{"formula": "Mo3Al", "sg": "Pm-3n", "case": "V on Al's site", "xc": "r2SCAN", "Bader charge of V [e]": 0.73, "magnetic moment of V [μB]": 0, "relaxation volume [Å³]": 0.7, "shortest V-Mo distance [Å]": 2.75}
{"formula": "transition state of the gas-phase ligand exchange Ta(N(CH3)2)5 + AlH(CH3)2 → TaH(N(CH3)2)4 + Al(N(CH3)2)(CH3)2", "case": "singlet PES, step 2/2", "xc": "ωB97X-D3(BJ)", "Ta-N distance (bond that the reaction breaks) [Å]": 2.34, "Ta-N Mayer bond order (bond that the reaction breaks)": 0.42, "Al-H distance (bond that the reaction breaks) [Å]": 1.80, "Al-H Mayer bond order (bond that the reaction breaks)": 0.36, "Ta-H distance (bond that the reaction forms) [Å]": 1.89, "Ta-H Mayer bond order (bond that the reaction forms)": 0.55}
{"formula": "O vacancy with added S near the amorphous HfO₂/amorphous In₂O₃ interface", "case": "a-HfO₂ side of interface 1, d = 1.0 Å", "xc": "TASK", "remark": "one site in one model; a metastable level in HSE06; includes a wider rearrangement of the stack; its depth differs with its charge; the same calculation in HSE06 missed its lab check", "transition level above valence band of amorphous In2O3 (+6/+4) [eV]": 0.84}
{"formula": "TiO₂:Be,Sb (rutile, 1 Be_Ti + 2 Sb_Ti in 16 f.u.)", "case": "most stable of the configurations tested, unstressed P1 structure, axes as in ideal rutile with a ≤ b", "xc": "LDA", "remark": "not checked against measurements; the rutile cell is partly reconstructed; the rutile cell can't hold a distortion that may lower it", "lattice constant a [Å]": 4.562, "lattice constant b [Å]": 4.612, "lattice constant c [Å]": 2.930, "volume per formula unit [Å³]": 30.82, "largest deviation of a cell angle from 90° [degrees]": 0.1}